At the harmonic transition-state theory on r2SCAN+rVV10//rev-vdW-DF2 level, the reaction Ru(cymene)(chd)* → Ru(cyclo[CH2CHCHCHCHCH])(cymene)* + H* on Ru(0001) precovered with 5.0 O per nm² (1.59 nm² cell, chd: 1,3-cyclohexadiene, cymene: p-cymene) (remark: the same calculation in rev-vdW-DF2 missed its lab check on clean surfaces' barriers; may be too fast, as any rise to the separated fragments isn't counted) shows a log10 of the forward rate constant in s⁻¹ at 200 °C of 5.7, a log10 of the forward rate constant in s⁻¹ at 300 °C of 7.0 and a log10 of the forward rate constant in s⁻¹ at 400 °C of 8.0.
At the harmonic transition-state theory on r2SCAN+rVV10//rev-vdW-DF2 level, N2O* → N2* + O* on Rh(111) with 1.3 hfac ligands per nm² preadsorbed (1.57 nm² cell, hfac: hexafluoroacetylacetonate) (remark: the same calculation in rev-vdW-DF2 missed its lab check on clean surfaces' barriers; the slab's lower magnetic state isn't used) shows a log10 of the forward rate constant in s⁻¹ at 200 °C of 11.9, a log10 of the forward rate constant in s⁻¹ at 300 °C of 12.2, a log10 of the forward rate constant in s⁻¹ at 400 °C of 12.3, a log10 kb (s⁻¹ per site, unit coverages) at 300 °C of -13.0 and a log10 of the reactive sticking coefficient at 300 °C, neglecting site blocking by the layer of 0.0.
According to harmonic transition-state theory on rev-vdW-DF2, the reaction HfHCp(NH)Cl* → HfHCpCl* + NH* on Hf/N-terminated HfN(100) (remark: this method missed its lab check on barriers) has a log10 of the forward rate constant in s⁻¹ at 200 °C of -4.8, a log10 of the forward rate constant in s⁻¹ at 300 °C of -1.7, a log10 of the forward rate constant in s⁻¹ at 400 °C of 0.4 and a log10 kb (s⁻¹ per site, unit coverages) at 300 °C of 10.2.
According to harmonic transition-state theory on rev-vdW-DF2, the reaction IrO3* → IrO2* + O* on Ir(100) (remark: this method missed its lab check on barriers; no saddle, as the path falls straight to the products) has a log10 of the forward rate constant in s⁻¹ at 200 °C of 11.9, a log10 of the forward rate constant in s⁻¹ at 300 °C of 12.1, a log10 of the forward rate constant in s⁻¹ at 400 °C of 12.1 and a log10 kb (s⁻¹ per site, unit coverages) at 300 °C of 2.7.
According to harmonic transition-state theory on optB88-vdW//rev-vdW-DF2, the reaction Al(CH3)F* → Al(CH3)* + F* on Al-terminated D023-ZrAl3(110) (remark: the same calculation in rev-vdW-DF2 missed its lab check on barriers) has a log10 of the forward rate constant in s⁻¹ at 200 °C of 8.3, a log10 of the forward rate constant in s⁻¹ at 300 °C of 9.2, a log10 of the forward rate constant in s⁻¹ at 400 °C of 9.8 and a log10 kb (s⁻¹ per site, unit coverages) at 300 °C of 10.9.
According to harmonic transition-state theory on rev-vdW-DF2, the reaction IrCl(CO)3* → Ir(CO)3* + Cl* on Al/Ir-terminated IrAl(110) precovered with 5.9 Cl per nm² (cell cross-section 1.02 nm^2) (remark: this method missed its lab check on clean surfaces' barriers; the layer rearranges into a higher form than its reference, and a lower one may exist; an adsorbed state may be short-lived; the barrier may be far too high, as the top wasn't joined to the reactant; no saddle, as the path falls straight to the products; may be too fast, as any rise to the separated fragments isn't counted) has a log10 of the forward rate constant in s⁻¹ at 200 °C of 7.0, a log10 of the forward rate constant in s⁻¹ at 300 °C of 8.1 and a log10 of the forward rate constant in s⁻¹ at 400 °C of 8.9.
At the harmonic transition-state theory on rev-vdW-DF2 level, the reaction Al(hfac)* → Al* + hfac* on Al/Cu-terminated θ-CuAl2(101) (hfac: hexafluoroacetylacetonate) (remark: this method missed its lab check on barriers; a much lower path may exist) shows a log10 of the forward rate constant in s⁻¹ at 200 °C of 0.2, a log10 of the forward rate constant in s⁻¹ at 300 °C of 2.6 and a log10 of the forward rate constant in s⁻¹ at 400 °C of 4.3.
According to harmonic transition-state theory on RPBE//rev-vdW-DF2, the reaction TiCpCl3* + H* → TiCl3* + CpH* on Si-terminated C54-TiSi2(111) precovered with 13.9 H per nm² (cell cross-section 1.36 nm^2) (remark: the surface itself rearranges; the barrier may be too high, as the path starts above the reactants' lowest state; the layer rearranges into a higher form than its reference, and a lower one may exist; may include a further rebuilding of the surface; only an estimate, as no saddle converged; may be too fast, as any rise to the separated fragments isn't counted; further bonds break past the saddle) has a log10 of the forward rate constant in site⁻¹ s⁻¹ at 200 °C and unit coverages of -35.1, a log10 of the forward rate constant in site⁻¹ s⁻¹ at 300 °C and unit coverages of -26.7 and a log10 of the forward rate constant in site⁻¹ s⁻¹ at 400 °C and unit coverages of -20.8.
According to harmonic transition-state theory on optB88-vdW//rev-vdW-DF2, the reaction AlHF2* → AlHF* + F* on Pt(111) (remark: the same calculation in rev-vdW-DF2 missed its lab check on barriers; no saddle was found on the path) has a log10 of the forward rate constant in s⁻¹ at 200 °C of -0.3, a log10 of the forward rate constant in s⁻¹ at 300 °C of 2.2, a log10 of the forward rate constant in s⁻¹ at 400 °C of 3.9, a log10 kb (s⁻¹ per site, unit coverages) at 300 °C of 13.1 and a log10 of the probability of reaction per surface impingement from the gas at 300 °C of -5.5.
According to harmonic transition-state theory on optB88-vdW//rev-vdW-DF2, the bond scission of adsorbed AlH3Cl that gives AlH2Cl* and H* on molybdenum (110) (remark: the same calculation in rev-vdW-DF2 missed its lab check on barriers; a bond is so stretched that an adsorbate may be little more than its pieces; the path may not begin at the reactant's pose; no saddle was found on the path) has a log10 of the forward rate constant in s⁻¹ at 200 °C of 12.0, a log10 of the forward rate constant in s⁻¹ at 300 °C of 12.1 and a log10 of the forward rate constant in s⁻¹ at 400 °C of 12.2.
According to harmonic transition-state theory on rev-vdW-DF2, SiCl2F* → SiClF* + Cl* on Si/Ti-terminated Ti5Si3(0001) (remark: this method missed its lab check on barriers; the program warned about an electronic state) has a log10 of the forward rate constant in s⁻¹ at 200 °C of 4.8, a log10 of the forward rate constant in s⁻¹ at 300 °C of 6.2, a log10 of the forward rate constant in s⁻¹ at 400 °C of 7.1 and a log10 kb (s⁻¹ per site, unit coverages) at 300 °C of -5.6.
According to harmonic transition-state theory on optB88-vdW//rev-vdW-DF2, Al(CH3CH(CH2)CH3)Cl* decomposition to Al(CH3CH(CH2)CH3)* + Cl* on the aluminum-terminated (100) surface of NiAl (remark: the same calculation in rev-vdW-DF2 missed its lab check on barriers) has a log10 of the forward rate constant in s⁻¹ at 200 °C of 11.8, a log10 of the forward rate constant in s⁻¹ at 300 °C of 11.9, a log10 of the forward rate constant in s⁻¹ at 400 °C of 12.0 and a log10 kb (s⁻¹ per site, unit coverages) at 300 °C of 7.3.
According to harmonic transition-state theory on optB88-vdW//rev-vdW-DF2, the reaction Ru(acac)2(CO)2* → Ru(acac)(CO)2* + acac* on Al-terminated RuAl(100) precovered with 2.5 CH3 per nm² (1.61 nm² cell, acac: acetylacetonate) (remark: the same calculation in rev-vdW-DF2 missed its lab check on clean surfaces' barriers; may be too fast, as any rise to the separated fragments isn't counted) has a log10 of the forward rate constant in s⁻¹ at 200 °C of 3.6, a log10 of the forward rate constant in s⁻¹ at 300 °C of 5.4 and a log10 of the forward rate constant in s⁻¹ at 400 °C of 6.7.
At the harmonic transition-state theory on rev-vdW-DF2 level, Br loss from SiBrI2* to give SiI2* and Br* on the Si-terminated (210) facet of HfSi (axis convention b < c < a) (remark: this method missed its lab check on barriers; the saddle is mainly another motion than the bond's breaking; further bonds break past the saddle) shows a log10 of the forward rate constant in s⁻¹ at 200 °C of 12.0, a log10 of the forward rate constant in s⁻¹ at 300 °C of 12.1, a log10 of the forward rate constant in s⁻¹ at 400 °C of 12.1 and a log10 kb (s⁻¹ per site, unit coverages) at 300 °C of 7.7.
According to harmonic transition-state theory on r2SCAN+rVV10//rev-vdW-DF2, the surface reaction cyclo[CH(SiI3)CHCHCHCH]* → (C5H5)* + SiI3* over the Si-terminated (110) plane of Mo5Si3 (remark: the same calculation in rev-vdW-DF2 missed its lab check on barriers; the barrier may be far too high, as the path may not begin at the reactant's lowest pose; DFT didn't follow the whole path) has a log10 of the forward rate constant in s⁻¹ at 200 °C of 3.2, a log10 of the forward rate constant in s⁻¹ at 300 °C of 5.2, a log10 of the forward rate constant in s⁻¹ at 400 °C of 6.6, a log10 kb (s⁻¹ per site, unit coverages) at 300 °C of 0.5 and a log10 of the probability of reaction per surface impingement from the gas at 300 °C of 0.0.
At the harmonic transition-state theory on optB88-vdW//rev-vdW-DF2 level, the reaction iPr-amd* → CH3CH(CH3)NC(CH3)NC(CH3)CH3* + H* on Al-terminated Ni2Al3(10-11) (iPr-amd: N,N'-diisopropylacetamidinate) (remark: the same calculation in rev-vdW-DF2 missed its lab check on barriers) shows a log10 of the forward rate constant in s⁻¹ at 200 °C of 2.5, a log10 of the forward rate constant in s⁻¹ at 300 °C of 4.1, a log10 of the forward rate constant in s⁻¹ at 400 °C of 5.2 and a log10 kb (s⁻¹ per site, unit coverages) at 300 °C of 1.3.
At the harmonic transition-state theory on RPBE//rev-vdW-DF2 level, the reaction Ni(iPr-dad)2* → Ni(CH3CH(CH3)NCHCHNC(CH3)CH3)(iPr-dad)* + H* on Ni/Si-terminated NiSi(111) precovered with 2.6 H per nm² (1.54 nm² cell, iPr-dad: 1,4-diisopropyl-1,4-diazabutadiene) (remark: may be too fast, as any rise to the separated fragments isn't counted; the reactant is unbound in this method, so this means little) shows a log10 of the forward rate constant in s⁻¹ at 200 °C of 8.2, a log10 of the forward rate constant in s⁻¹ at 300 °C of 8.9 and a log10 of the forward rate constant in s⁻¹ at 400 °C of 9.5.
At the harmonic transition-state theory on r2SCAN+rVV10//rev-vdW-DF2 level, the reaction cyclo[C(CH2)CCHCHCH]* → cyclo[C(CH)CCHCHCH]* + H* on Si-terminated ZrSi2(021) (axes c < a < b) (remark: the same calculation in rev-vdW-DF2 missed its lab check on barriers; the barrier may be far too high, as the path may not begin at the reactant's lowest pose) shows a log10 of the forward rate constant in s⁻¹ at 200 °C of 3.5, a log10 of the forward rate constant in s⁻¹ at 300 °C of 5.3, a log10 of the forward rate constant in s⁻¹ at 400 °C of 6.7 and a log10 kb (s⁻¹ per site, unit coverages) at 300 °C of 0.9.
At the harmonic transition-state theory on r2SCAN+rVV10//rev-vdW-DF2 level, the reaction Co(tmeda)Cl2* → CoCl2* + tmeda* on Si-terminated CoSi2(111) precovered with 6.1 I per nm² (1.49 nm² cell, tmeda: tetramethylethylenediamine) (remark: the same calculation in rev-vdW-DF2 missed its lab check on clean surfaces' barriers; an adsorbed state may be short-lived; the layer rearranges into a higher form than its reference, and a lower one may exist; the search may have missed a lower arrangement of the layer; getting through the layer probably has a higher barrier; may be too fast, as any rise to the separated fragments isn't counted) shows a log10 of the forward rate constant in s⁻¹ at 200 °C of 13.0, a log10 of the forward rate constant in s⁻¹ at 300 °C of 13.1 and a log10 of the forward rate constant in s⁻¹ at 400 °C of 13.1.
At the harmonic transition-state theory on rev-vdW-DF2 level, the dissociation of adsorbed SiFI2 into adsorbed SiI2 and F on Mo/Si-terminated tetragonal MoSi2(110) (remark: this method missed its lab check on barriers) shows a log10 of the forward rate constant in s⁻¹ at 200 °C of -2.6, a log10 of the forward rate constant in s⁻¹ at 300 °C of 0.1, a log10 of the forward rate constant in s⁻¹ at 400 °C of 2.0 and a log10 kb (s⁻¹ per site, unit coverages) at 300 °C of 5.8.
At the harmonic transition-state theory on RPBE//rev-vdW-DF2 level, the reaction (Cp)* → cyclo[CCHCHCHCH]* + H* on Si-terminated PtSi(011) (axes b < a < c) precovered with 15.8 Si per nm² (cell cross-section 1.58 nm^2) (remark: the surface itself rearranges; the layer rearranges into a higher form than its reference, and a lower one may exist; an adsorbed state may be short-lived; the search may have missed a lower arrangement of the layer) shows a log10 of the forward rate constant in s⁻¹ at 200 °C of 2.5, a log10 of the forward rate constant in s⁻¹ at 300 °C of 4.7 and a log10 of the forward rate constant in s⁻¹ at 400 °C of 6.3.
At the harmonic transition-state theory on RPBE//rev-vdW-DF2 level, Rh(cyclo[CCHCHCHCH])(CO)2* dissociation to Rh(CO)2* + cyclo[CCHCHCHCH]* over the Al/Rh-terminated (110) facet of RhAl (remark: an adsorbate's ring lies on the surface, and has nearly left its metal; the barrier may be too low, as DFT didn't follow the whole path) shows a log10 of the forward rate constant in s⁻¹ at 200 °C of 5.8, a log10 of the forward rate constant in s⁻¹ at 300 °C of 7.2 and a log10 of the forward rate constant in s⁻¹ at 400 °C of 8.3.
According to harmonic transition-state theory on r2SCAN+rVV10//rev-vdW-DF2, the reaction Co(tmeda)Cl2* → Co(CH3N(CH2)CH2CH2N(CH3)CH3)Cl2* + H* on Co/Si-terminated CoSi(100) precovered with 10.2 H per nm² (1.56 nm² cell, tmeda: tetramethylethylenediamine) (remark: the same calculation in rev-vdW-DF2 missed its lab check on clean surfaces' barriers; the slab's lower magnetic state isn't used; may be too fast, as any rise to the separated fragments isn't counted) has a log10 of the forward rate constant in s⁻¹ at 200 °C of -4.5, a log10 of the forward rate constant in s⁻¹ at 300 °C of -1.4, a log10 of the forward rate constant in s⁻¹ at 400 °C of 0.8 and a log10 of the reactive sticking coefficient at 300 °C, neglecting site blocking by the layer of -16.3.
According to harmonic transition-state theory on RPBE//rev-vdW-DF2, NbCl5(a) → NbCl4(a) + Cl(a) on Si-terminated NbSi2(10-12) predosed to a coverage of 16.9 Nb atoms/nm² (cell cross-section 1.53 nm^2) (remark: the surface itself rearranges; the layer rearranges into a lower form than its reference; an adsorbed state may be short-lived; it may split as it lands; counts from the reactant's rearranged layer; the top may be too high, as its layer is in a higher form than the reactant's; the layer is metastable; only an estimate, as no saddle converged; may be too fast, as any rise to the separated fragments isn't counted) has a log10 of the forward rate constant in s⁻¹ at 200 °C of 10.4, a log10 of the forward rate constant in s⁻¹ at 300 °C of 10.8 and a log10 of the forward rate constant in s⁻¹ at 400 °C of 11.0.